Calculated properties

* pyrargyrite silver thioantimonite, -1.6% biaxial strain parallel to (0001): PW91 effective mass of electrons 0.44 m_0
* LaNbO4 (P-4m2), on the lattice of YNbO4: r2SCAN meta-GGA effective mass of electrons 0.79 m_0
* MgO (Fm-3m), -1.6% biaxial strain in the (001) plane: r2SCAN meta-GGA effective mass of electrons 0.35 m_0
* CdHfO₇Si₂ (C2), -2.4% biaxial strain parallel to (100): DFT (PBE) effective mass of electrons 0.49 m_0
* MoS₄W (R3m), [11-20] axis strained by +3%, remaining dimensions unchanged: vdW-DF-C09 effective mass of electrons 0.64 m_0
* Ba2CaMoO6 (Fm-3m): SCAN effective mass of electrons 0.89 m_0
* InN₃Sc₂ (Immm), [100] axis strained uniaxially by -3.6%: AM05 effective mass of electrons 0.39 m_0
* ZrTiCl8 (P2), +1.5% biaxial strain in the (001) plane, other dimensions held: DFT-LDA (remark: doubtful) effective mass of electrons 5.49 m_0
* As₃B₅GaN₃ (P-6m2): RPBE effective mass of electrons 0.48 m_0
* tungsten(VI) oxide (Cmcm), [100] axis strained uniaxially by -3%: r2SCAN meta-GGA effective mass of electrons 0.36 m_0 [measured: unstrained WO3 (P21/c): electron mass = 0.9 m_e (298 K, approximate value)]
* AsLi₂NbO₆ (R3): DFT (PBE) (remark: doubtful) effective mass of electrons 1.10 m_0
* Al₂Ga₃InN₆ (Cm), [100] axis strained uniaxially by -2%: DFT (PBEsol) effective mass of electrons 0.20 m_0
* scandium niobate (P-4m2): DFT (PBE) (remark: doubtful) effective mass of electrons 0.64 m_0
* 3R-molybdenum disulphide, +1.5% [0001]/[11-20] shear strain: vdW-DF-cx (remark: doubtful: the result may have an error that comes from the set-up or the analysis) effective mass of electrons 0.62 m_0 [measured: MoS2 (P63/mmc): electron mass = 0.85 m_e (approximate, electron-doped surface layer, density of order 1e13 cm-2, ARPES)]
* In₆MoO₁₂ (R-3): DFT (PBEsol) effective mass of electrons 0.26 m_0
* HfZr2TiO8 (I-42m), +1.5% uniaxial strain along [110], other dimensions held: r2SCAN meta-GGA (remark: doubtful) effective mass of electrons 2.87 m_0